DFT results

[BEEF-vdW] rutile-type CrO2: cell length a = 4.462 Å, cell parameter along the c axis = 2.941 Å; vs experimental value: a = 4.41 Å